Calculated properties

the YScN2 (10-10) surface [R-3m] (3.8-Å-thick slab) was studied in HSE06, where its EA equals 1.64 eV.